crystal & system & theory & remark & core-level N 1s binding-energy shift (relative to N bonded to 2 C in gaseous imidazole) [eV] & initial-state part of the N 1s shift (relative to N bonded to 2 C in gaseous imidazole) [eV] & final-state (screening) part of the N 1s shift (relative to N bonded to 2 C in gaseous imidazole) [eV] \\
\hline
dried non-crystalline SiO2 with strained, surface-exposed Si and free OH at an areal density of 1.4 nm⁻² & N atom (bonded to 2 C, and to Si of the surface) of intact adsorbed imidazole, coverage 0.69 × 10¹⁴ cm⁻² & r²SCAN ΔSCF on r²SCAN+rVV10 geometries & not checked against measurements; one small patch, and a learned potential made the glass; the surface is metastable, as it has a lower form & 2.69 & 3.62 & -0.93 \\